crystal; symmetry; case; functional; remark; result
BiWSbO6; #5; hole transport; HSE06 + SOC; -; "thermopower at 600 K for a doping level of 1e+18 cm⁻³ 719 μV/K; thermopower at 600 K for a doping level of 1e+19 cm⁻³ 520 μV/K; thermopower at 600 K for a doping level of 1e+20 cm⁻³ 323 μV/K; thermopower at 600 K for a doping level of 1e+21 cm⁻³ 131 μV/K"
Ag9GaS6; #1; hole transport; r2SCAN + SOC; The undoped crystal's own electrons and holes change the coefficient by 10 μV/K or more up to 10¹⁹ per cm³ at 600 K and up to 10²⁰ at 900 K, and the second set's often at heavier doping and lower temperature too. Those values, of which some even have their sign reversed, hang on the gap, and on giving electrons and holes the same relaxation time. r2SCAN usually makes a gap too narrow. HSE06 gives these bands a gap of 0.89 eV; "thermopower at 600 K for a doping level of 1e+18 cm⁻³ -185 μV/K; thermopower at 600 K for a doping level of 1e+19 cm⁻³ 393 μV/K; thermopower at 600 K for a doping level of 1e+20 cm⁻³ 297 μV/K; thermopower at 600 K for a doping level of 1e+21 cm⁻³ 133 μV/K"
rankinite (tricalcium disilicate); -; hole transport; HSE06 + SOC; -; "thermopower at 600 K for a doping level of 1e+18 cm⁻³ 722 μV/K; thermopower at 600 K for a doping level of 1e+19 cm⁻³ 523 μV/K; thermopower at 600 K for a doping level of 1e+20 cm⁻³ 326 μV/K; thermopower at 600 K for a doping level of 1e+21 cm⁻³ 134 μV/K"
SrZn(OH)4·H2O; P-1; holes; r2SCAN + SOC; The holes are so heavy that they may hop rather than move in bands, which the calculation assumes; "thermopower at 600 K for a doping level of 1e+18 cm⁻³ 830 μV/K; thermopower at 600 K for a doping level of 1e+19 cm⁻³ 632 μV/K; thermopower at 600 K for a doping level of 1e+20 cm⁻³ 433 μV/K; thermopower at 600 K for a doping level of 1e+21 cm⁻³ 235 μV/K"
BaAg2SiTe3S; Cm; electrons; r2SCAN + SOC; The undoped crystal's own electrons and holes change the coefficient by 10 μV/K or more up to 10¹⁸ per cm³ at 900 K, and the second set's often at heavier doping and lower temperature too. Those values hang on the gap, and on giving electrons and holes the same relaxation time. r2SCAN usually makes a gap too narrow. HSE06 gives these bands a gap of 1.28 eV; "thermopower at 600 K for a doping level of 1e+18 cm⁻³ -516 μV/K; thermopower at 600 K for a doping level of 1e+19 cm⁻³ -322 μV/K; thermopower at 600 K for a doping level of 1e+20 cm⁻³ -154 μV/K; thermopower at 600 K for a doping level of 1e+21 cm⁻³ -56 μV/K"
YCu3S3; #162; hole transport; HSE06 + SOC; -; "thermopower at 600 K for a doping level of 1e+18 cm⁻³ 617 μV/K; thermopower at 600 K for a doping level of 1e+19 cm⁻³ 420 μV/K; thermopower at 600 K for a doping level of 1e+20 cm⁻³ 237 μV/K; thermopower at 600 K for a doping level of 1e+21 cm⁻³ 108 μV/K"
InGa7N8; Cm; electrons; HSE06 + SOC; -; "thermopower at 600 K for a doping level of 1e+18 cm⁻³ -370 μV/K; thermopower at 600 K for a doping level of 1e+19 cm⁻³ -184 μV/K; thermopower at 600 K for a doping level of 1e+20 cm⁻³ -57 μV/K"
Sr3SeS2; #71; hole transport; HSE06 + SOC; -; "thermopower at 600 K for a doping level of 1e+18 cm⁻³ 612 μV/K; thermopower at 600 K for a doping level of 1e+19 cm⁻³ 415 μV/K; thermopower at 600 K for a doping level of 1e+20 cm⁻³ 230 μV/K; thermopower at 600 K for a doping level of 1e+21 cm⁻³ 99 μV/K"
Ba4SrSn5O15; #123; hole transport; r2SCAN + SOC; -; "thermopower at 600 K for a doping level of 1e+18 cm⁻³ 790 μV/K; thermopower at 600 K for a doping level of 1e+19 cm⁻³ 592 μV/K; thermopower at 600 K for a doping level of 1e+20 cm⁻³ 395 μV/K; thermopower at 600 K for a doping level of 1e+21 cm⁻³ 206 μV/K"
CsBO2; R-3c; holes; HSE06 + SOC; The holes are so heavy that they may hop rather than move in bands, which the calculation assumes; "thermopower at 600 K for a doping level of 1e+18 cm⁻³ 784 μV/K; thermopower at 600 K for a doping level of 1e+19 cm⁻³ 586 μV/K; thermopower at 600 K for a doping level of 1e+20 cm⁻³ 387 μV/K; thermopower at 600 K for a doping level of 1e+21 cm⁻³ 182 μV/K"
Ba2Ag2AsP; #187; n-type carriers; HSE06 + SOC; -; "thermopower at 600 K for a doping level of 1e+18 cm⁻³ -667 μV/K; thermopower at 600 K for a doping level of 1e+19 cm⁻³ -473 μV/K; thermopower at 600 K for a doping level of 1e+20 cm⁻³ -281 μV/K; thermopower at 600 K for a doping level of 1e+21 cm⁻³ -120 μV/K"
LiLa2VO6; P-1; holes; r2SCAN + SOC; -; "thermopower at 600 K for a doping level of 1e+18 cm⁻³ 793 μV/K; thermopower at 600 K for a doping level of 1e+19 cm⁻³ 594 μV/K; thermopower at 600 K for a doping level of 1e+20 cm⁻³ 396 μV/K; thermopower at 600 K for a doping level of 1e+21 cm⁻³ 199 μV/K"
AgSc(CO3)2; C2/c; electrons; r2SCAN + SOC; -; "thermopower at 600 K for a doping level of 1e+18 cm⁻³ -746 μV/K; thermopower at 600 K for a doping level of 1e+19 cm⁻³ -548 μV/K; thermopower at 600 K for a doping level of 1e+20 cm⁻³ -352 μV/K; thermopower at 600 K for a doping level of 1e+21 cm⁻³ -166 μV/K"
SrMgNiH4; #198; hole transport; r2SCAN + SOC; -; "thermopower at 600 K for a doping level of 1e+18 cm⁻³ 808 μV/K; thermopower at 600 K for a doping level of 1e+19 cm⁻³ 610 μV/K; thermopower at 600 K for a doping level of 1e+20 cm⁻³ 412 μV/K; thermopower at 600 K for a doping level of 1e+21 cm⁻³ 213 μV/K"
CaIn2S4 (calcium indium sulfide); #66; n-type carriers; r2SCAN + SOC; -; "thermopower at 600 K for a doping level of 1e+18 cm⁻³ -647 μV/K; thermopower at 600 K for a doping level of 1e+19 cm⁻³ -450 μV/K; thermopower at 600 K for a doping level of 1e+20 cm⁻³ -258 μV/K; thermopower at 600 K for a doping level of 1e+21 cm⁻³ -84 μV/K"
AgTaO3 (silver tantalate); #127; hole transport; HSE06 + SOC; -; "thermopower at 600 K for a doping level of 1e+18 cm⁻³ 758 μV/K; thermopower at 600 K for a doping level of 1e+19 cm⁻³ 560 μV/K; thermopower at 600 K for a doping level of 1e+20 cm⁻³ 369 μV/K; thermopower at 600 K for a doping level of 1e+21 cm⁻³ 214 μV/K"